| crystal | space group | system | functional | result |
|---|---|---|---|---|
| CdRuPdIn | F-43m, cubic | lattice fixed to that of MgRuPdIn | TASK | density of states N(E) averaged over approximately EF ± 0.2 eV 0.383 states/eV per atom; average electron speed at the Fermi level 5.693 10⁵ m/s |
| ZrWIr6 | P4/mmm, tetragonal | - | PET-OMat-S (machine-learned potential) | bulk modulus B 296 GPa |
| YFe2SiP | I4mm, tetragonal | - | RPA@r²SCAN | formation energy per atom -0.82 eV per atom |
| PbSiO4 | C2221, orthorhombic | - | r2SCAN | bulk modulus B 19 GPa |